Calculated properties

[r²SCAN] Mg2Pt9In (space group P4/mmm): average QTAIM atomic volume of Mg = 4.9 Å^3, average QTAIM atomic volume of Pt = 18.2 Å^3, average QTAIM atomic volume of In = 12.7 Å^3
[r2SCAN shifted to the HSE06 gap] AgSbSe2F6 (space group C2/c): photon energy hν at the 1 per micron onset of direct absorption = 2.88 eV, computed optical absorption onset relative to Eg = 0.10 eV, photon energy hν at the 10 per micron onset of direct absorption = 3.88 eV, direct absorption coefficient at 589 nm = 0.00 per μm, η_max of an ideal 0.5 μm thick solar cell (direct transitions only) = 5.1 %
[r²SCAN] Y2NiPdC (space group P4/mmm): number of electrons in occupied 2p states per C atom = 3.5, carbon 2p band centre (filled states only, Fermi level at zero) = -3.41 eV
[r2SCAN+rVV10] C13H20O7 (space group P2_1): average electron effective mass = 14.00 m_0